Simulation summary

Within DFT (r2SCAN), TlEuOs2O8 in C2/c, monoclinic is found to have a mean atomic volume of 13.4 Å³ per atom.